Calculated properties

formula; space group; case; method; atomic volume [Å3/atom]
ZrAgZn2; F-43m; -; HISS; 17.0
MgGeN₂; R3m; [0001] axis strained uniaxially by -0.5%; TPSS; 12.0
Pb₄Si₃C; P3m1; -; MS2; 27.1
GaPtZr; P6₃/mmc; [11-20] axis strained uniaxially by +0.75%; LDA; 16.5